Relaxed structures from a DFT study of a Si vacancy near the interface of pseudomorphic Si0.5Ge0.5 on Si(001)

They can include metastable forms and reference structures, such as a clean host or a free molecule. Learned potentials proposed many of the starting structures, and made any amorphous part.

A periodic cell (Ge60Si179, charge -1, net moment 1 μB), relaxed in r2SCAN:
239
Lattice="12.174 0 0 0 12.174 0 0 0 33.1968" pbc="T T T"
Ge 7.914 0.592 0.695
Si 11.593 1.814 0.68
Si 3.049 3.02 0.734
Si 6.68 4.263 0.674
Ge 10.35 5.468 0.671
Ge 1.838 6.668 0.719
Si 5.471 7.962 0.69
Ge 9.122 9.158 0.705
Ge 0.632 10.307 0.703
Si 4.273 11.569 0.728
Ge 0.023 0.015 2.117
Si 3.651 1.203 2.118
Ge 7.25 2.448 2.114
Ge 10.994 3.622 2.107
Si 2.413 4.812 2.118
Ge 6.074 6.104 2.058
Ge 9.783 7.309 2.136
Si 1.227 8.491 2.13
Si 4.893 9.757 2.1
Si 8.481 10.956 2.131
Si 1.859 0.609 3.522
Si 5.443 1.785 3.525
Ge 9.124 3.033 3.531
Si 0.623 4.251 3.529
Ge 4.229 5.469 3.507
Ge 7.896 6.718 3.537
Si 11.632 7.872 3.526
Ge 3.056 9.142 3.514
Si 6.681 10.355 3.517
Ge 10.316 11.547 3.517
Si 0.013 6.055 4.9
Si 3.64 7.296 4.909
Si 7.279 8.553 4.905
Ge 10.983 9.69 4.918
Si 2.459 10.995 4.911
Si 6.074 12.162 4.909
Ge 9.716 1.2 5.002
Ge 1.212 2.419 4.955
Ge 4.855 3.61 4.952
Ge 8.486 4.859 4.979
Si 7.84 0.601 6.341
Ge 1.835 6.65 6.321
Ge 5.466 7.892 6.299
Ge 9.11 9.077 6.337
Ge 0.638 10.406 6.341
Si 4.257 11.586 6.286
Si 11.562 1.807 6.39
Si 3.028 3.046 6.374
Si 6.674 4.201 6.372
Ge 10.381 5.466 6.363
Si 7.245 2.39 7.74
Si 10.967 3.615 7.748
Ge 1.191 8.51 7.748
Ge 4.837 9.764 7.709
Ge 8.533 10.971 7.741
Si 12.171 0.023 7.792
Ge 3.646 1.204 7.754
Si 2.447 4.838 7.758
Ge 6.067 6.038 7.764
Si 9.702 7.266 7.777
Ge 9.1 3.007 9.109
Si 7.897 6.68 9.146
Si 1.81 0.605 9.168
Si 5.467 1.831 9.175
Ge 0.611 4.227 9.171
Si 4.23 5.429 9.162
Ge 11.514 7.888 9.192
Ge 3.023 9.133 9.191
Ge 6.678 10.349 9.168
Si 10.371 11.532 9.15
Si 4.819 3.622 10.545
Si 2.39 10.982 10.544
Ge 6.07 0.018 10.618
Ge 9.725 1.163 10.562
Si 1.25 2.398 10.578
Ge 8.472 4.862 10.556
Si 0.018 6.064 10.58
Ge 3.637 7.242 10.599
Ge 7.277 8.48 10.592
Si 10.903 9.738 10.566
Ge 0.579 10.349 11.943
Si 7.918 0.596 12.014
Ge 11.591 1.798 11.98
Si 3.042 3.023 11.959
Ge 6.611 4.224 12.008
Ge 10.345 5.483 11.959
Si 1.801 6.623 11.992
Si 5.451 7.86 12.011
Si 9.101 9.171 11.961
Ge 4.178 11.528 12.012
Si 3.636 1.232 13.355
Si 7.332 2.409 13.377
Ge 10.963 3.655 13.421
Si 2.423 4.813 13.368
Ge 9.648 7.332 13.37
Ge 1.202 8.48 13.362
Si 8.52 10.953 13.369
Si 12.144 12.138 13.388
Ge 5.961 6.074 13.501
Ge 4.779 9.623 13.456
Ge 1.821 0.595 14.746
Ge 5.492 1.792 14.759
Si 9.104 3.064 14.774
Si 0.632 4.315 14.777
Si 7.868 6.652 14.801
Ge 11.516 7.899 14.793
Ge 6.687 10.326 14.782
Si 10.333 11.54 14.753
Si 4.09 5.444 14.922
Ge 2.976 8.833 14.998
Ge 9.739 1.219 16.147
Ge 1.258 2.484 16.175
Si 4.916 3.633 16.153
Si 8.604 4.893 16.159
Ge 0.348 6.22 16.235
Ge 7.178 8.431 16.222
Si 10.897 9.752 16.163
Ge 2.424 10.897 16.18
Si 6.079 12.149 16.19
Si 3.111 6.855 16.654
Si 7.899 0.597 17.545
Si 11.584 1.851 17.547
Si 6.752 4.283 17.514
Si 10.498 5.529 17.481
Si 9.089 9.116 17.549
Si 0.549 10.347 17.549
Si 3.134 3.066 17.56
Si 5.241 7.78 17.573
Si 4.272 11.542 17.558
Si 2.634 5.094 18.667
Si 0.004 0.021 18.902
Si 3.691 1.216 18.902
Si 7.342 2.453 18.883
Si 11.02 3.708 18.874
Si 6.138 6.08 18.922
Si 9.794 7.303 18.874
Si 1.244 8.536 18.861
Si 4.868 9.699 18.9
Si 8.521 10.953 18.905
Si 0.756 4.39 20.09
Si 1.851 0.626 20.246
Si 9.184 3.072 20.234
Si 7.973 6.704 20.245
Si 11.614 7.924 20.229
Si 5.519 1.836 20.256
Si 4.317 5.46 20.262
Si 3.04 9.138 20.252
Si 6.7 10.332 20.254
Si 10.357 11.578 20.255
Si 1.273 2.525 21.525
Si 6.114 0.001 21.609
Si 9.767 1.243 21.605
Si 4.907 3.65 21.63
Si 8.56 4.879 21.611
Si 0.055 6.096 21.573
Si 3.684 7.305 21.599
Si 7.339 8.519 21.613
Si 10.985 9.749 21.601
Si 2.449 10.973 21.617
Si 11.62 1.877 22.919
Si 7.941 0.62 22.969
Si 3.067 3.054 22.964
Si 6.734 4.269 22.977
Si 10.4 5.484 22.95
Si 1.858 6.707 22.964
Si 5.504 7.918 22.968
Si 9.162 9.138 22.97
Si 0.628 10.362 22.972
Si 4.284 11.577 22.972
Si 0.029 0.038 24.306
Si 3.669 1.229 24.331
Si 7.333 2.441 24.337
Si 10.99 3.664 24.324
Si 2.459 4.88 24.33
Si 6.112 6.094 24.335
Si 9.776 7.306 24.322
Si 1.241 8.53 24.329
Si 4.896 9.747 24.328
Si 8.55 10.967 24.33
Si 1.846 0.621 25.692
Si 5.498 1.836 25.692
Si 9.163 3.049 25.692
Si 0.634 4.272 25.695
Si 4.284 5.483 25.695
Si 7.945 6.7 25.689
Si 11.591 7.922 25.696
Si 3.067 9.138 25.69
Si 6.72 10.356 25.692
Si 10.378 11.589 25.682
Si 10.978 9.755 27.05
Si 6.103 0.006 27.053
Si 9.762 1.225 27.062
Si 1.238 2.446 27.059
Si 4.89 3.656 27.06
Si 8.544 4.871 27.057
Si 0.019 6.095 27.062
Si 3.669 7.309 27.053
Si 7.327 8.526 27.052
Si 2.453 10.965 27.05
Si 7.927 0.614 28.419
Si 11.589 1.832 28.425
Si 3.063 3.05 28.424
Si 6.717 4.26 28.423
Si 10.366 5.481 28.424
Si 1.845 6.704 28.425
Si 5.496 7.911 28.412
Si 9.148 9.142 28.417
Si 0.63 10.357 28.416
Si 4.276 11.571 28.416
Si 0.026 0.005 29.787
Si 3.664 1.219 29.785
Si 7.313 2.431 29.792
Si 10.974 3.654 29.79
Si 2.453 4.876 29.788
Si 6.095 6.085 29.782
Si 9.745 7.309 29.782
Si 1.231 8.533 29.784
Si 4.882 9.736 29.771
Si 8.532 10.964 29.786
Si 9.143 3.038 31.149
Si 7.913 6.698 31.147
Si 11.573 7.919 31.137
Si 3.062 9.133 31.147
Si 6.696 10.349 31.141
Si 10.367 11.573 31.14
Si 1.849 0.606 31.163
Si 5.478 1.828 31.158
Si 0.632 4.255 31.15
Si 4.274 5.48 31.161
Si 9.773 1.219 32.514
Si 1.243 2.432 32.53
Si 4.854 3.646 32.534
Si 8.494 4.855 32.499
Si 0.013 6.089 32.484
Si 3.676 7.317 32.517
Si 7.286 8.522 32.507
Si 10.962 9.744 32.494
Si 2.48 10.955 32.525
Si 6.064 12.163 32.51

A periodic cell (Ge60Si179, charge -4), relaxed in r2SCAN:
239
Lattice="12.174 0 0 0 12.174 0 0 0 33.1968" pbc="T T T"
Ge 7.917 0.599 0.694
Si 11.597 1.821 0.677
Si 3.051 3.027 0.731
Si 6.679 4.269 0.673
Ge 10.351 5.475 0.672
Ge 1.84 6.676 0.722
Si 5.474 7.973 0.691
Ge 9.124 9.168 0.706
Ge 0.637 10.315 0.701
Si 4.276 11.579 0.727
Ge 0.023 0.022 2.119
Si 3.648 1.209 2.118
Ge 7.244 2.452 2.115
Ge 10.991 3.627 2.108
Si 2.409 4.815 2.119
Ge 6.071 6.11 2.058
Ge 9.78 7.318 2.14
Si 1.223 8.499 2.136
Si 4.891 9.766 2.103
Si 8.477 10.961 2.135
Si 1.858 0.618 3.525
Si 5.437 1.792 3.527
Ge 9.117 3.043 3.534
Si 0.618 4.26 3.53
Ge 4.221 5.477 3.51
Ge 7.89 6.73 3.54
Si 11.629 7.881 3.531
Ge 3.052 9.154 3.521
Si 6.677 10.364 3.522
Ge 10.313 11.558 3.518
Si 0.004 6.061 4.901
Si 3.63 7.303 4.913
Si 7.268 8.56 4.911
Ge 10.975 9.698 4.922
Si 2.451 11.004 4.917
Si 6.065 12.17 4.912
Ge 9.706 1.208 5.006
Ge 1.202 2.426 4.956
Ge 4.844 3.615 4.957
Ge 8.477 4.869 4.983
Si 7.829 0.612 6.347
Ge 1.824 6.658 6.327
Ge 5.453 7.898 6.308
Ge 9.1 9.086 6.344
Ge 0.628 10.418 6.349
Si 4.25 11.596 6.292
Si 11.552 1.817 6.396
Si 3.013 3.054 6.38
Si 6.664 4.214 6.376
Ge 10.372 5.478 6.37
Si 7.234 2.405 7.74
Ge 4.825 9.772 7.719
Ge 8.52 10.981 7.747
Si 12.154 0.035 7.803
Ge 3.628 1.21 7.761
Si 10.958 3.622 7.751
Si 2.433 4.844 7.768
Ge 6.048 6.04 7.78
Si 9.684 7.273 7.786
Ge 1.173 8.518 7.757
Ge 9.093 3.014 9.109
Si 1.79 0.616 9.183
Si 5.452 1.855 9.169
Ge 0.597 4.237 9.181
Si 4.209 5.429 9.183
Si 7.883 6.687 9.155
Ge 11.494 7.898 9.205
Ge 3.005 9.146 9.2
Ge 6.667 10.358 9.179
Si 10.354 11.541 9.161
Ge 6.059 0.048 10.605
Ge 9.703 1.17 10.574
Si 1.231 2.409 10.595
Si 4.791 3.618 10.572
Ge 8.463 4.864 10.559
Si 12.168 6.07 10.591
Ge 3.619 7.254 10.607
Ge 7.267 8.486 10.605
Si 10.88 9.746 10.58
Si 2.364 10.989 10.56
Si 7.892 0.608 12.026
Ge 11.572 1.795 11.993
Si 3.011 3.017 12.005
Ge 6.607 4.22 12.006
Ge 10.327 5.49 11.978
Si 1.781 6.63 11.997
Si 5.436 7.878 12.013
Si 9.088 9.174 11.987
Ge 0.552 10.349 11.966
Ge 4.167 11.585 11.992
Si 3.58 1.213 13.42
Si 7.285 2.403 13.401
Ge 10.918 3.64 13.429
Si 2.399 4.834 13.387
Ge 9.652 7.338 13.406
Ge 1.171 8.468 13.384
Ge 4.814 9.709 13.4
Si 8.511 10.972 13.378
Si 12.123 12.141 13.413
Ge 5.976 6.077 13.474
Ge 1.768 0.529 14.839
Ge 5.436 1.808 14.805
Si 9.056 3.051 14.793
Si 0.605 4.257 14.768
Si 7.85 6.663 14.819
Ge 6.685 10.366 14.793
Si 10.315 11.549 14.767
Si 4.118 5.47 14.881
Ge 11.501 7.934 14.859
Ge 2.994 9.045 14.88
Ge 9.688 1.209 16.175
Ge 1.191 2.451 16.202
Si 4.832 3.661 16.195
Si 8.485 4.857 16.176
Ge 0.01 6.036 16.221
Ge 7.237 8.485 16.23
Si 10.894 9.801 16.22
Si 6.017 12.146 16.233
Si 3.479 7.232 16.352
Ge 2.287 10.831 16.369
Si 6.669 4.271 17.544
Si 7.849 0.58 17.579
Si 11.528 1.836 17.585
Si 3.059 3.035 17.582
Si 10.293 5.479 17.551
Si 5.368 7.881 17.603
Si 9.11 9.115 17.569
Si 4.213 11.509 17.619
Si 1.625 6.783 17.825
Si 0.414 10.141 17.82
Si 3.639 1.199 18.936
Si 7.293 2.443 18.909
Si 10.96 3.679 18.923
Si 2.458 4.869 18.915
Si 6.155 6.108 18.933
Si 10.032 7.4 18.895
Si 8.475 10.931 18.935
Si 12.122 12.169 18.916
Si 4.689 9.66 18.997
Si 0.273 8.209 19.624
Si 8.085 6.761 20.201
Si 1.803 0.583 20.281
Si 5.478 1.829 20.28
Si 9.135 3.061 20.269
Si 0.645 4.271 20.286
Si 4.3 5.5 20.281
Si 2.741 9.028 20.298
Si 6.619 10.307 20.271
Si 10.323 11.569 20.3
Si 0.148 6.285 21.407
Si 11.16 9.663 21.41
Si 9.744 1.238 21.632
Si 1.235 2.43 21.625
Si 4.903 3.671 21.633
Si 8.587 4.927 21.596
Si 3.69 7.335 21.64
Si 7.382 8.523 21.606
Si 2.457 10.94 21.643
Si 6.103 12.17 21.627
Si 10.487 5.581 22.843
Si 9.29 9.14 22.855
Si 7.936 0.613 22.984
Si 11.586 1.842 22.985
Si 3.07 3.051 22.983
Si 6.755 4.291 22.965
Si 1.869 6.686 22.97
Si 5.547 7.918 22.965
Si 0.611 10.377 22.969
Si 4.283 11.576 22.985
Si 0.023 0.015 24.347
Si 3.685 1.229 24.344
Si 7.343 2.456 24.33
Si 11.011 3.729 24.271
Si 2.467 4.878 24.346
Si 6.13 6.098 24.339
Si 9.805 7.327 24.278
Si 1.252 8.535 24.311
Si 4.919 9.742 24.326
Si 8.604 10.934 24.278
Si 1.855 0.625 25.701
Si 5.516 1.845 25.696
Si 9.188 3.085 25.659
Si 0.638 4.276 25.695
Si 4.3 5.484 25.697
Si 7.979 6.711 25.665
Si 11.606 7.928 25.681
Si 3.078 9.138 25.679
Si 6.763 10.348 25.662
Si 10.376 11.577 25.697
Si 6.135 0.001 27.033
Si 9.773 1.245 27.039
Si 8.561 4.885 27.045
Si 3.68 7.313 27.049
Si 7.348 8.525 27.04
Si 2.47 10.963 27.047
Si 1.243 2.45 27.06
Si 4.904 3.662 27.065
Si 0.028 6.103 27.056
Si 10.988 9.747 27.055
Si 7.945 0.628 28.405
Si 11.594 1.835 28.42
Si 3.072 3.058 28.422
Si 6.734 4.271 28.418
Si 10.379 5.487 28.42
Si 1.855 6.71 28.42
Si 5.513 7.916 28.402
Si 9.159 9.14 28.419
Si 0.643 10.36 28.413
Si 4.3 11.573 28.402
Si 0.033 0.009 29.783
Si 3.676 1.221 29.776
Si 7.323 2.437 29.786
Si 10.98 3.657 29.787
Si 2.46 4.883 29.788
Si 6.105 6.091 29.78
Si 9.753 7.308 29.784
Si 1.242 8.537 29.783
Si 4.896 9.741 29.765
Si 8.544 10.973 29.775
Si 9.15 3.043 31.149
Si 0.637 4.26 31.149
Si 11.582 7.924 31.137
Si 3.074 9.141 31.145
Si 6.708 10.36 31.135
Si 10.375 11.579 31.137
Si 1.858 0.612 31.157
Si 5.487 1.835 31.152
Si 4.282 5.488 31.161
Si 7.919 6.704 31.15
Si 9.779 1.223 32.513
Si 1.247 2.437 32.525
Si 4.857 3.648 32.529
Si 8.495 4.858 32.5
Si 0.016 6.094 32.483
Si 3.682 7.323 32.517
Si 7.29 8.531 32.504
Si 10.967 9.749 32.49
Si 2.486 10.962 32.52
Si 6.067 12.168 32.505

A periodic cell (Ge60Si179, charge -4), relaxed in r2SCAN:
239
Lattice="12.174 0 0 0 12.174 0 0 0 33.1968" pbc="T T T"
Ge 7.906 0.602 0.694
Si 11.584 1.826 0.676
Si 3.039 3.029 0.732
Si 6.669 4.273 0.674
Ge 10.34 5.478 0.672
Ge 1.829 6.677 0.724
Si 5.463 7.975 0.693
Ge 9.115 9.171 0.705
Ge 0.625 10.319 0.703
Si 4.264 11.581 0.729
Ge 0.023 0.028 2.118
Si 3.649 1.213 2.119
Ge 7.246 2.456 2.115
Ge 10.994 3.632 2.109
Si 2.412 4.819 2.121
Ge 6.072 6.114 2.061
Ge 9.783 7.323 2.139
Si 1.225 8.503 2.136
Si 4.89 9.768 2.105
Si 8.478 10.965 2.135
Si 1.864 0.612 3.525
Si 5.444 1.787 3.526
Ge 9.125 3.04 3.533
Si 0.629 4.254 3.532
Ge 4.229 5.472 3.513
Ge 7.899 6.727 3.54
Si 11.637 7.876 3.531
Ge 3.058 9.147 3.524
Si 6.683 10.359 3.521
Ge 10.32 11.555 3.517
Si 0.026 6.056 4.901
Si 3.648 7.298 4.918
Si 7.286 8.558 4.912
Ge 10.994 9.696 4.919
Si 2.467 11 4.918
Si 6.081 12.167 4.912
Ge 9.726 1.206 5.004
Ge 1.227 2.421 4.958
Ge 4.865 3.611 4.959
Ge 8.499 4.867 4.982
Si 7.853 0.602 6.342
Ge 1.848 6.642 6.333
Ge 5.477 7.889 6.312
Ge 9.125 9.079 6.34
Si 4.271 11.585 6.293
Si 11.58 1.803 6.392
Si 3.044 3.039 6.387
Si 6.692 4.205 6.375
Ge 10.402 5.463 6.368
Ge 0.651 10.405 6.351
Si 7.272 2.396 7.736
Si 10.998 3.607 7.75
Ge 4.856 9.766 7.722
Ge 8.556 10.976 7.743
Si 0.014 0.024 7.803
Ge 3.669 1.196 7.772
Si 2.467 4.826 7.775
Ge 6.083 6.03 7.782
Si 9.726 7.264 7.775
Ge 1.207 8.506 7.759
Ge 9.141 2.985 9.104
Si 7.932 6.672 9.142
Si 1.827 0.596 9.184
Si 5.506 1.837 9.177
Ge 0.635 4.208 9.192
Si 4.248 5.407 9.187
Ge 11.532 7.881 9.205
Ge 3.042 9.129 9.204
Ge 6.707 10.352 9.172
Si 10.393 11.525 9.162
Ge 8.523 4.843 10.534
Ge 6.14 0.039 10.62
Ge 9.758 1.15 10.587
Si 1.27 2.377 10.613
Si 4.837 3.595 10.579
Si 0.043 6.052 10.589
Ge 3.664 7.234 10.609
Ge 7.326 8.478 10.579
Si 10.932 9.733 10.58
Si 2.41 10.975 10.563
Ge 11.622 1.746 12.029
Si 3.055 2.985 12.015
Ge 6.684 4.188 11.979
Ge 10.377 5.458 11.967
Si 1.825 6.612 12.002
Si 5.505 7.862 11.981
Si 9.136 9.162 11.979
Ge 0.602 10.328 11.974
Ge 4.229 11.584 11.971
Si 7.982 0.569 12.07
Ge 4.901 9.707 13.342
Si 3.627 1.183 13.433
Si 7.354 2.39 13.405
Ge 10.968 3.617 13.43
Si 2.436 4.806 13.388
Ge 6.062 6.051 13.424
Ge 9.7 7.316 13.372
Ge 1.234 8.455 13.392
Si 8.64 10.931 13.442
Si 0.01 12.089 13.468
Ge 5.49 1.814 14.79
Si 9.127 3.009 14.813
Si 0.644 4.212 14.789
Si 4.214 5.441 14.804
Si 7.913 6.644 14.798
Ge 11.524 7.924 14.832
Ge 3.09 9.107 14.821
Ge 6.746 10.365 14.772
Ge 1.843 0.457 14.886
Si 10.464 11.407 14.91
Ge 9.783 1.148 16.189
Ge 1.226 2.394 16.219
Si 4.861 3.663 16.178
Si 8.532 4.838 16.173
Ge 0.037 6.037 16.185
Si 3.622 7.244 16.184
Ge 7.302 8.481 16.194
Si 6.097 12.169 16.201
Si 11.163 9.649 16.437
Ge 2.309 10.736 16.468
Si 6.687 4.278 17.532
Si 9.164 9.106 17.542
Si 4.276 11.594 17.546
Si 7.908 0.584 17.564
Si 11.626 1.645 17.636
Si 3.047 3.136 17.576
Si 10.348 5.418 17.556
Si 1.738 6.994 17.565
Si 5.418 7.922 17.552
Si 0.892 9.357 18.346
Si 3.638 1.261 18.908
Si 7.297 2.442 18.894
Si 10.975 3.568 18.905
Si 2.381 5.043 18.855
Si 6.065 6.108 18.901
Si 9.739 7.286 18.911
Si 4.849 9.78 18.921
Si 8.541 10.936 18.919
Si 0.102 11.872 18.942
Si 11.621 8.121 20.061
Si 2.846 9.276 20.06
Si 0.599 4.335 20.231
Si 4.213 5.549 20.245
Si 1.799 0.655 20.269
Si 5.462 1.868 20.261
Si 9.119 3.061 20.263
Si 7.895 6.717 20.255
Si 6.693 10.362 20.261
Si 10.356 11.601 20.281
Si 12.171 6.244 21.486
Si 3.556 7.446 21.492
Si 6.078 0.029 21.614
Si 9.719 1.246 21.626
Si 1.209 2.506 21.598
Si 4.844 3.712 21.603
Si 8.51 4.901 21.61
Si 7.289 8.545 21.623
Si 10.918 9.757 21.611
Si 2.442 11.008 21.608
Si 10.365 5.568 22.904
Si 1.803 6.763 22.915
Si 5.406 7.97 22.913
Si 0.592 10.391 22.947
Si 7.895 0.644 22.983
Si 11.558 1.88 22.961
Si 3.029 3.092 22.971
Si 6.676 4.304 22.967
Si 9.111 9.158 22.988
Si 4.252 11.605 22.98
Si 12.161 0.041 24.319
Si 3.641 1.262 24.331
Si 7.282 2.476 24.333
Si 10.953 3.727 24.293
Si 2.414 4.936 24.3
Si 6.043 6.145 24.299
Si 9.724 7.334 24.332
Si 1.199 8.566 24.314
Si 4.857 9.774 24.329
Si 8.503 10.988 24.341
Si 1.812 0.648 25.688
Si 5.463 1.865 25.7
Si 9.126 3.097 25.669
Si 0.599 4.313 25.676
Si 4.238 5.519 25.68
Si 7.883 6.729 25.675
Si 11.555 7.95 25.689
Si 3.025 9.164 25.685
Si 6.679 10.374 25.7
Si 10.338 11.604 25.69
Si 9.73 1.263 27.042
Si 1.205 2.48 27.042
Si 8.497 4.903 27.046
Si 2.422 10.992 27.048
Si 6.07 0.03 27.055
Si 4.851 3.692 27.052
Si 12.161 6.125 27.055
Si 3.635 7.338 27.05
Si 7.293 8.547 27.057
Si 10.945 9.774 27.055
Si 7.903 0.64 28.409
Si 11.558 1.861 28.41
Si 3.03 3.076 28.416
Si 6.681 4.283 28.419
Si 10.331 5.506 28.411
Si 1.816 6.726 28.422
Si 5.465 7.931 28.415
Si 9.12 9.157 28.42
Si 0.602 10.381 28.415
Si 4.247 11.592 28.418
Si 0.001 0.034 29.78
Si 3.638 1.244 29.781
Si 7.287 2.452 29.786
Si 10.945 3.678 29.781
Si 2.428 4.899 29.787
Si 6.071 6.104 29.785
Si 9.723 7.325 29.783
Si 1.211 8.556 29.784
Si 4.859 9.758 29.774
Si 8.512 10.988 29.78
Si 9.122 3.054 31.145
Si 0.607 4.272 31.146
Si 7.893 6.713 31.15
Si 11.556 7.935 31.137
Si 6.68 10.369 31.139
Si 10.35 11.592 31.136
Si 1.827 0.625 31.16
Si 5.459 1.843 31.155
Si 4.253 5.494 31.164
Si 3.044 9.15 31.151
Si 6.05 0.004 32.508
Si 9.761 1.236 32.511
Si 1.227 2.452 32.525
Si 4.841 3.658 32.533
Si 8.479 4.869 32.499
Si 0 6.106 32.483
Si 3.664 7.331 32.52
Si 7.273 8.54 32.506
Si 10.952 9.762 32.489
Si 2.468 10.975 32.522
